Si_Co antisite 0.1 Å below the Co/Si-terminated CoSi(100) surface by rev-vdW-DF2 (remark: this method missed its lab check on pure metals; the clean slab may be magnetic; run without spin, though it may be magnetic) -> substitution energy of Si for Co relative to solid Si and ferromagnetic bulk Co 0.54 eV
gas-phase dissociative electron attachment e⁻ + LaCp2 → LaCp⁻ + Cp by ωB97M-V//ωB97X-D3(BJ) (remark: not checked against measurements) -> minimum energy thermochemically required for the reaction at 0 K 3.69 eV
single Ag atom on freestanding graphene with a divacancy reconstructed into three pentagons and three heptagons, landing site, 70 atoms in the sheet supercell by r²SCAN+rVV10 -> vacuum level on the atom's side minus Fermi level 4.17 eV
Si0.5Ge0.5(100)-(2×1), with one H on each dimer atom, etch step (*Ge)2(*SiH)GeH + O(g) → (*Ge)2(*SiH)Ge• + OH(g) (O• taking H), 1.22 nm² cell by HSE06-D3(BJ)//r²SCAN+rVV10 (remark: this method missed its lab check on barriers; a spin crossing wasn't calculated; a structure isn't fully relaxed; no saddle was found; one random arrangement of the alloy; other bonds change too; semilocal DFT tends to lower or remove radicals' barriers) -> largest forward energy span between any two states of the reaction profile, including desorption 2.23 eV